1. N on O's site with added H near the interface of amorphous SiO2 on amorphous InGaZnO4, 1.1 Å into the amorphous InGaZnO4 from interface 2: HISS (remark: one site in one model; not checked against measurements) binding energy (positive if bound) relative to a free H atom (charge 0 before and after) 4.64 eV, binding energy (positive if bound) relative to a free H atom (Fermi level at the CBM of amorphous InGaZnO4) 2.97 eV